1. gaseous ZnCl, name: zinc monochloride: G0W0@ωB97X-D3(BJ)//ωB97X-D3(BJ) (remark: not checked against measurements) binding energy of occupied level 1, counted from the highest, with levels of like energy grouped 8.9 eV, binding energy of occupied level 2, counted from the highest, with levels of like energy grouped 11.3 eV, binding energy of occupied level 3, counted from the highest, with levels of like energy grouped 12.5 eV, binding energy of occupied level 4, counted from the highest, with levels of like energy grouped 13.1 eV, binding energy of occupied level 5, counted from the highest, with levels of like energy grouped 18.2 eV, binding energy of occupied level 6, counted from the highest, with levels of like energy grouped 24.1 eV